{"compound": "Cu2HgGeSSe3", "space_group": "Cm, monoclinic", "method": "DFT (PBEsol)", "bulk modulus [GPa]": 69}
{"compound": "MgZrPtPd", "space_group": "F-43m", "system": "(110) surface, 6.9 Å film", "method": "r2SCAN meta-GGA", "remark": "doubtful", "density of states within about 0.2 eV of the Fermi level [states/eV per atom]": 0.665}
{"compound": "ordered Cd0.2Hg0.2Mg0.3Zn0.3Se", "space_group": "Pm, monoclinic", "method": "DFT (PBEsol)", "density [g/cm³]": 5.388, "mean distance to the nearest neighbour [Å]": 2.530, "lattice constant a [Å]": 7.267, "lattice constant b [Å]": 4.181, "lattice constant c [Å]": 17.27, "β of the conventional cell [°]": 98.28}
{"compound": "Fe4Co", "space_group": "Fmmm", "system": "(010) surface, 4.0 Å film", "method": "HSE06 hybrid DFT", "net magnetic moment [μB/atom]": 2.72}
{"compound": "intermetallic SrAu2ZnSn", "space_group": "I-4m2, tetragonal", "system": "Al-on-Zn substitution, 1 out of 5", "method": "r2SCAN meta-GGA", "lattice constant a [Å]": 4.431, "lattice constant c [Å]": 11.81, "mean distance from the doped site to its 4 nearest neighbours [Å]": 2.643, "change in volume per atom [%]": -0.057}
{"compound": "ordered K0.5Na0.5TaO3", "space_group": "Fm-3m, cubic", "system": "Sr-on-K substitution, 1 out of 4", "method": "SCAN", "remark": "doubtful: it includes the strain energy of another functional's geometry", "substitution energy [eV]": -2.07}
{"compound": "rock-salt ScN", "system": "neutral Sc monovacancy, 32-atom supercell", "method": "TPSS", "density of states within about 0.4 eV of the Fermi level [states/eV per atom]": 0.255}
{"compound": "(100)-oriented ordered HgSe0.2Te0.8 surface", "space_group": "I-4, tetragonal", "system": "t_film = 20.3 Å", "method": "r2SCAN+D3(BJ)", "ionization energy [eV]": 5.24}
{"compound": "zirconium cobalt silicide ZrCoSi", "space_group": "P2_1/m, monoclinic", "system": "(010) face, t_film = 3.8 Å", "method": "HSE06 hybrid DFT", "ionization energy [eV]": 3.36}
{"compound": "Tl2SeBr6", "space_group": "I4/m, tetragonal", "system": "neutral Se antisite on the Br site (site 1 of 2), 36-atom supercell", "method": "DSH", "remark": "doubtful", "calculated widest gap near the Fermi level [eV]": 1.820}
{"compound": "CaPt2GaSi", "space_group": "P4/nmm", "system": "(100) surface, 8.3 Å film", "method": "r2SCAN meta-GGA", "surface energy [J/m2]": 1.09}
{"compound": "Ti6Al2C", "space_group": "Fm-3m", "system": "(111) surface, 18.9 Å film", "method": "DFT (PBEsol)", "mean distance to the nearest neighbour [Å]": 2.250, "distance between the film's outermost nuclei [Å]": 16.64, "shortest distance between two atoms [Å]": 2.039}